Compound  Symmetry  Functional  Energy of formation [eV/atom]
Y10Al3Bi3  P-62m, No. 189  r2SCAN meta-GGA  -0.6
CdSbO2I  P21/m, No. 11  r2SCAN meta-GGA  -1.2
C21H14F2OS  P21  r2SCAN+rVV10  -0.1
CaAgF3  Cmmm, No. 65  r2SCAN meta-GGA  -2.9
ScAgBi2  P4/mmm, No. 123  r2SCAN meta-GGA  -0.2
SrPd4Bi2  P42/mnm, No. 136  r2SCAN meta-GGA  -0.5
Nb3Ir5  Cmmm  r2SCAN meta-GGA  -0.6
ordered Cs0.5K0.5FeI4  C2/m, No. 12  r2SCAN+U+rVV10  -0.7
Rb2CeY2S6  C2/m  r2SCAN+rVV10  -2.1
Ba2PtZn6  P-3m1, No. 164  r2SCAN meta-GGA  -0.3
Hf2CoRh  Fm-3m, No. 225  r2SCAN meta-GGA  -0.6
ordered Na1.5Li0.5TiF6  P-421c, No. 114  r2SCAN meta-GGA  -3.5
CsLiSeO4  P31c, No. 159  r2SCAN meta-GGA  -1.6
K2Rh2SnO6  C2/m, No. 12  r2SCAN meta-GGA  -1.5
MoIr2Si3  Pmc21, No. 26  r2SCAN meta-GGA  -0.5
TaNb4B6  Cmmm  r2SCAN meta-GGA  -0.8
EuNpO3  Pnma  r2SCAN+U  -3.4
Au8Zn2Si  Immm, No. 71  r2SCAN meta-GGA  -0.1
CsAuPuTe3  P21/m  r2SCAN+rVV10  -1.0
Rb2CeAs2O6  P-3m1, No. 164  r2SCAN meta-GGA  -2.2
K2NiWO2(PO4)2  P41212  r2SCAN+U  -2.4
Cs2Hg3ZnF12  R-3m  r2SCAN meta-GGA  -2.0
Fr2YbI4  I4/mmm, No. 139  r2SCAN+rVV10  -1.7
NaAgCu2F8  I-4, No. 82  r2SCAN meta-GGA  -1.8
Ni2VS3  P21/m  r2SCAN+rVV10  -0.7
Li2CdPuCl8  P2/m, No. 10  r2SCAN+U  -1.8
Sc4Fe3Ga16  P4/mmm  r2SCAN meta-GGA  -0.4
YSc5Zn6  Immm, No. 71  r2SCAN meta-GGA  -0.4
Pd14CuAu  Amm2, No. 38  r2SCAN meta-GGA  0.0
Sr2PdAg3Sb4  P-4m2, No. 115  r2SCAN+rVV10  -0.5
Y2TaB6  P6/mmm, No. 191  r2SCAN meta-GGA  -0.7
ZnMnSnO4  P4122, No. 91  r2SCAN+U  -1.8